At the hybrid DFT (HSE06) level, the (010) face of monoclinic IrCs3F6 (C2/m) (t_film = 6.4 Å) shows an EA of 1.15 eV.
At the AM05 level, F replacing O in a sheet of NiO2 (nickel(IV) oxide) (1-in-24 replacement) shows an EA of 6.81 eV.